amorphous oxide of In and Zn in the atomic ratio 2:1, O atom (bonded to 4 In; 3.04 Å from the defect) at an O vacancy holding one H (charge +1; as H on metal; the missing O was bonded to 4 In; nearest metals In at 2.1 Å, In at 2.2 Å, In at 2.4 Å, In at 2.8 Å and Zn at 3.7 Å) by r²SCAN (remark: not checked against measurements; a learned potential made the glass; the structure isn't a minimum in HSE06; without the cell's charged background, about 0.2 eV higher per unit of positive charge; with the core hole its sign may differ) → initial-state O 1s core-level shift (CLS) from the mean O binding energy in the defect-free film 0.47 eV, initial-state O 1s core-level binding energy shift relative to the same atom in the defect-free structure 0.05 eV
amorphous In-Ga-Zn oxide (In:Ga:Zn = 1:3:6), O atom (bonded to 2 Ga and 1 Zn; to 2 Ga and 2 Zn without the defect; 3.15 Å from the defect) at an O vacancy (charge +2; the missing O was bonded to 1 Ga and 3 Zn; nearest metals Zn at 2.0 Å, Zn at 2.0 Å, Ga at 2.2 Å, Zn at 2.8 Å and Ga at 3.0 Å) by r²SCAN (remark: not checked against measurements; a learned potential made the glass; includes a lasting rearrangement of the glass; without the cell's charged background, about 0.2 eV higher per unit of positive charge; with the core hole its sign may differ) → initial-state O 1s core-level shift (CLS) from the mean O binding energy in the defect-free film 0.68 eV, initial-state O 1s core-level binding energy shift relative to the same atom in the defect-free structure -0.37 eV
amorphous oxide of In and Zn in the atomic ratio 1:3, O atom (bonded to 1 In and 3 Zn; 3.00 Å from the defect) at an O vacancy with one H 3.4 Å away (charge -1; as H on metal; the missing O was bonded to 4 Zn; the metals nearest to the vacant site are In at 1.8 Å, Zn at 1.9 Å, Zn at 1.9 Å, Zn at 2.7 Å and Zn at 3.1 Å) by r²SCAN (remark: not checked against measurements; a learned potential made the glass; it may ionize in a larger cell; metals trap two of the electrons, and in HSE06 such forms are almost never as stable as charge +1; without the cell's charged background, about 0.2 eV higher per unit of positive charge; with the core hole its sign may differ) → initial-state O 1s core-level shift (CLS) from the mean O binding energy in the defect-free film -0.35 eV, initial-state O 1s core-level binding energy shift relative to the same atom in the defect-free structure 0.09 eV
amorphous Ga-Zn oxide (Ga:Zn = 1:2), O atom (bonded to 2 Ga and 1 Zn; 4.00 Å from the defect) at an O vacancy (charge 0; the missing O was bonded to 2 Ga and 1 Zn; nearest metals Zn at 1.5 Å, Ga at 1.9 Å, Ga at 2.4 Å, Ga at 2.9 Å and Zn at 3.2 Å) by r²SCAN (remark: not checked against measurements; a learned potential made the glass; includes a lasting rearrangement of the glass; with the core hole its sign may differ) → initial-state O 1s core-level shift (CLS) from the mean O binding energy in the defect-free film 0.11 eV, initial-state O 1s core-level binding energy shift relative to the same atom in the defect-free structure 0.12 eV
amorphous oxide of Ga and Zn in the atomic ratio 5:1, O atom (neighbours Ga at 1.84 Å (which has 4 O), Ga at 1.93 Å (5 O), Zn at 1.97 Å (4 O)), quenched, defect-free, sample ID 4 by r²SCAN (remark: not checked against measurements; a learned potential made the glass) → initial-state O 1s core-level shift (CLS) from the mean O binding energy in the defect-free film -0.25 eV
amorphous In-Ga-Zn oxide (In:Ga:Zn = 10:1:1), O atom (bonded to 3 In; 3.71 Å from the defect) at interstitial H (charge -1; as a hydroxyl; nearest metals In at 2.3 Å, Zn at 2.4 Å, In at 2.5 Å, In at 2.7 Å and In at 2.9 Å) by r²SCAN (remark: not checked against measurements; a learned potential made the glass; it may ionize in a larger cell; metals trap two of the electrons, and in HSE06 such forms are almost never as stable as charge +1; includes a lasting rearrangement of the glass; without the cell's charged background, about 0.2 eV higher per unit of positive charge; with the core hole its sign may differ) → initial-state O 1s core-level shift (CLS) from the mean O binding energy in the defect-free film -0.33 eV, initial-state O 1s core-level binding energy shift relative to the same atom in the defect-free structure -0.18 eV
amorphous In-Ga oxide (In:Ga = 1:5), O atom (bonded to 3 Ga; 3.60 Å from the defect) at interstitial H (charge +1; as a hydroxyl; nearest metals Ga at 2.4 Å, Ga at 2.5 Å, Ga at 2.7 Å, Ga at 2.7 Å and In at 3.5 Å) by r²SCAN (remark: not checked against measurements; a learned potential made the glass; includes a lasting rearrangement of the glass; without the cell's charged background, about 0.2 eV higher per unit of positive charge; with the core hole its sign may differ) → initial-state O 1s core-level shift (CLS) from the mean O binding energy in the defect-free film 0.59 eV, initial-state O 1s core-level binding energy shift relative to the same atom in the defect-free structure -0.12 eV
amorphous In-Ga-Zn-O (In:Ga:Zn = 3:1:1), O atom (bonded to 2 In and 1 Ga; to 2 In and 2 Ga without the defect; 2.94 Å from the defect) at interstitial H (charge -1; as a hydroxyl; nearest metals Ga at 2.5 Å, In at 2.7 Å, Ga at 2.7 Å, In at 2.9 Å and Ga at 3.1 Å) by r²SCAN (remark: not checked against measurements; a learned potential made the glass; it may ionize in a larger cell; metals trap two of the electrons, and in HSE06 such forms are almost never as stable as charge +1; includes a lasting rearrangement of the glass; without the cell's charged background, about 0.2 eV higher per unit of positive charge; with the core hole its sign may differ) → initial-state O 1s core-level shift (CLS) from the mean O binding energy in the defect-free film 0.06 eV, initial-state O 1s core-level binding energy shift relative to the same atom in the defect-free structure -0.64 eV